Computed values

Q: What does PBE+rVV10L give for Hf2ZrCN2(001) surface [I4/mmm, #139] (slab thickness = 20.8 Å) (remark: doubtful: it includes the strain energy of another functional's geometry)?
A: The surface energy is 1.61 J/m2.

Task: estimate the BLYP result for TiCu(11-20) surface [P-6m2, #187] (slab thickness = 8.1 Å) (remark: doubtful: it includes the strain energy of another functional's geometry).
Answer: surface energy 1.27 J/m2

Task: estimate the DFT (LDA) result for the (11-20) surface of Hg5S3Se2 [R3m] (8.5 Å film) (remark: doubtful: it includes the strain energy of another functional's geometry).
Answer: surface energy 0.29 J/m2

Task: estimate the DFT (r2SCAN) result for AlGaAs2(010) surface [Cm, #8] (slab thickness = 6.0 Å) (remark: doubtful: it includes the strain energy of another functional's geometry).
Answer: surface energy 0.75 J/m2